compound & case & theory & remark & initial-state chemical shift of the Zn 2p binding energy with respect to the defect-free host, averaged over 10 atoms located 3.3 Å from the center of the defect [eV] \\
\hline
B4 ZnO & In_Zn, charge +1 & r2SCAN meta-GGA & such values missed their lab check, which had only other elements & 0.49 \\